1. P6/mmm LaGa2(10-11) on Pnma Sb2Se3(100): r2SCAN+rVV10 closest atomic contact across the interface 2.41 angstrom, potential step due to the interface dipole -0.71 eV
2. hexagonal Cr2AlC(0001)/cubic NdPdBi(110): r2SCAN+rVV10 closest atomic contact across the interface 2.62 angstrom, potential step due to the interface dipole 1.24 eV
3. hexagonal Pt2B(0001)/cubic TaRuSb(110): r2SCAN+rVV10 closest atomic contact across the interface 2.65 angstrom, potential step due to the interface dipole 1.32 eV
4. tetragonal NbIr(110)/tetragonal HfO2(001): r2SCAN+rVV10 closest atomic contact across the interface 2.03 angstrom, potential step due to the interface dipole 0.73 eV
5. hexagonal NiSb(0001)/rhombohedral Al6Ge5(11-20): r2SCAN+rVV10 closest atomic contact across the interface 2.28 angstrom, potential step due to the interface dipole -0.25 eV
6. P63/mmc Re(10-11) on I4/mcm AgAuF4(101): r2SCAN+rVV10 closest atomic contact across the interface 1.96 angstrom, potential step due to the interface dipole -2.14 eV
7. hexagonal Mg(10-10)/tetragonal K2PtCl4(100): r2SCAN+rVV10 closest atomic contact across the interface 2.59 angstrom, potential step due to the interface dipole 1.24 eV
8. cubic Mo(111)/trigonal Se(10-10): r2SCAN+rVV10 closest atomic contact across the interface 2.43 angstrom, potential step due to the interface dipole -1.05 eV
9. cubic SrTiO3(100)/cubic Cu3NbS4(100): r2SCAN+rVV10 closest atomic contact across the interface 1.82 angstrom
10. hexagonal Lu(0001)/trigonal CaZn2As2(0001): r2SCAN+rVV10 closest atomic contact across the interface 2.71 angstrom, potential step due to the interface dipole -0.79 eV
11. cubic Co(100)/rhombohedral ScBO3(10-14): r2SCAN+rVV10 closest atomic contact across the interface 2.01 angstrom, potential step due to the interface dipole 0.47 eV
12. rhombohedral Ni3Se2(10-11)/cubic InAs(110): r2SCAN+rVV10 closest atomic contact across the interface 2.33 angstrom, potential step due to the interface dipole 0.13 eV
13. trigonal Sc2C(0001)/rhombohedral NaHF2(11-20): r2SCAN+rVV10 closest atomic contact across the interface 2.16 angstrom, potential step due to the interface dipole 2.15 eV
14. Pnma TiSi(001) on Fd-3m Ag2MoO4(111): r2SCAN+rVV10 closest atomic contact across the interface 1.91 angstrom, potential step due to the interface dipole -0.56 eV
15. orthorhombic YGe3(010)/monoclinic Nb6C5(021): r2SCAN+rVV10 closest atomic contact across the interface 2.01 angstrom
16. trigonal Ti2O(0001)/rhombohedral Fe2O3(0001): r2SCAN+rVV10 closest atomic contact across the interface 1.95 angstrom, potential step due to the interface dipole 1.35 eV